First-principles data

[PBEsol] La2Sn5 (P2/m): density of states within about 0.4 eV of the Fermi energy = 0.494 states/eV per atom
[r2SCAN+rVV10+SOC] L12 TaCo3 (Pm-3m): density of states within about 0.4 eV of the Fermi energy = 0.794 states/eV per atom
[r2SCAN+SOC] YSc2InN (P4/mmm), neutral V_In defect, cell size N_atoms = 30: density of states within about 0.4 eV of the Fermi energy = 0.633 states/eV per atom
[PBEsol] HfCoPdIn (F-43m), Ni_Pd defect, on 1 of 8 sublattice sites: density of states within about 0.4 eV of the Fermi energy = 0.750 states/eV per atom, maximum spin magnetic moment on a single atom = 0.853 Bohr magnetons
[r2SCAN] TaCo6Ga (P4/mmm): density of states within about 0.4 eV of the Fermi energy = 0.822 states/eV per atom, spin polarisation in the vicinity of the Fermi level = -72.01 %, maximum spin magnetic moment on a single atom = 1.803 Bohr magnetons
[PBEsol] Nb3AlC2N2 (P3m1), neutral C vacancy (site 1 of 2), 32-atom cell: density of states within about 0.4 eV of the Fermi energy = 0.488 states/eV per atom
[SG4] SrFe2P4 (I4/mmm), S_P defect, on 1 of 16 sublattice sites: density of states within about 0.4 eV of the Fermi energy = 0.569 states/eV per atom
[PBEsol+SOC] CeP2 (P21/c): density of states within about 0.4 eV of the Fermi energy = 2.061 states/eV per atom, maximum spin magnetic moment on a single atom = 0.209 Bohr magnetons, maximum on-site orbital magnetic moment (absolute value) = 0.157 Bohr magnetons
[r2SCAN] SrCu3Si2 (P63/mmc), As_Si defect, on 1 of 12 sublattice sites: density of states within about 0.4 eV of the Fermi energy = 0.362 states/eV per atom
[HSE12s] BaRuIrGe2 (I-4m2): density of states within about 0.4 eV of the Fermi energy = 0.323 states/eV per atom
[rev-vdW-DF2] TiIr2In (I4/mmm), Hf_Ti defect, dopant: Hf, 20%: density of states within about 0.4 eV of the Fermi energy = 0.301 states/eV per atom
[r2SCAN] Pd2InGa (P4/mmm), Si substituting for In, 1 in 8: density of states within about 0.4 eV of the Fermi energy = 0.314 states/eV per atom
[r2SCAN+SOC] MgY3C (Pm-3m), neutral C vacancy, 40-atom cell: density of states within about 0.4 eV of the Fermi energy = 0.933 states/eV per atom
[HSE06] Hf2ZrNbN4 (R-3m), Pb_Zr defect, on 1 of 4 sublattice sites: density of states within about 0.4 eV of the Fermi energy = 0.256 states/eV per atom
[optB88-vdW] VW2B2 (P4/mbm), Hf_V defect, on 1 of 6 sublattice sites: density of states within about 0.4 eV of the Fermi energy = 0.457 states/eV per atom
[vdW-DF2] Ti2Co (Fd-3m), Bi substituting for Ti (6-fold site), 1 in 16: density of states within about 0.4 eV of the Fermi energy = 1.183 states/eV per atom
[r2SCAN] YMnCrSi2 (I-4m2): density of states within about 0.4 eV of the Fermi energy = 0.428 states/eV per atom, spin polarisation in the vicinity of the Fermi level = 6.49 %, maximum spin magnetic moment on a single atom = 3.480 Bohr magnetons
[HSE06] LaRh2P2 (P4/nmm): density of states within about 0.4 eV of the Fermi energy = 0.359 states/eV per atom
[LDA] Ni2Se3(0001) surface (R-3c), 7.8 Å thick film: density of states within about 0.4 eV of the Fermi energy = 0.715 states/eV per atom
[r2SCAN] Zr3Ta5C8 (C2/m), neutral Zr vacancy (site 2 of 2), 48-atom cell: density of states within about 0.4 eV of the Fermi energy = 0.247 states/eV per atom
[LDA] Y5Rh2Ag (Fmmm), Mg_Ag defect, on 1 of 4 sublattice sites: density of states within about 0.4 eV of the Fermi energy = 0.959 states/eV per atom
[HSE06] Ca5AuZn4 (P4/mmm): density of states within about 0.4 eV of the Fermi energy = 0.575 states/eV per atom
[r2SCAN] ScAlGe (P4/nmm), neutral Al vacancy, 24-atom cell: density of states within about 0.4 eV of the Fermi energy = 0.488 states/eV per atom
[N12] Ru4Al3B2 (P4/mmm): density of states within about 0.4 eV of the Fermi energy = 0.290 states/eV per atom
[r2SCAN] La6SbBi5 (C2/m), Sn_Bi defect (site 1 of 3), on 1 of 15 sublattice sites: density of states within about 0.4 eV of the Fermi energy = 0.255 states/eV per atom
[PBEsol] TaMnPt2 (P4/mmm), neutral Mn_Ta defect, cell size N_atoms = 32: density of states within about 0.4 eV of the Fermi energy = 0.529 states/eV per atom, spin polarisation in the vicinity of the Fermi level = -27.14 %, net magnetic moment of the simulation cell (spin only) = 22.62 Bohr magnetons, maximum spin magnetic moment on a single atom = 3.911 Bohr magnetons
[HSE06] CoNi3Ge2Si2 (Amm2), Al_Co defect, on 1 of 4 sublattice sites: density of states within about 0.4 eV of the Fermi energy = 0.237 states/eV per atom
[SG4] Mo3C2Si (P63/mmc): density of states within about 0.4 eV of the Fermi energy = 0.678 states/eV per atom
[HSE06] Sr2Zn4Ga3Ge (C222), neutral Ga_Zn defect (site 3 of 3), cell size N_atoms = 30: density of states within about 0.4 eV of the Fermi energy = 0.290 states/eV per atom
[r2SCAN] Hf2MnPd9 (P4/mmm), neutral Mn-on-Hf antisite, 24-atom cell: density of states within about 0.4 eV of the Fermi energy = 0.619 states/eV per atom, spin polarisation in the vicinity of the Fermi level = 0.72 %, net magnetic moment of the simulation cell (spin only) = 13.67 Bohr magnetons, maximum spin magnetic moment on a single atom = 4.343 Bohr magnetons
[r2SCAN] Ta2AlC MAX phase, Be_Al defect, on 1 of 8 sublattice sites: density of states within about 0.4 eV of the Fermi energy = 0.290 states/eV per atom
[HSE03] Ni2B (I4/mcm): density of states within about 0.4 eV of the Fermi energy = 0.408 states/eV per atom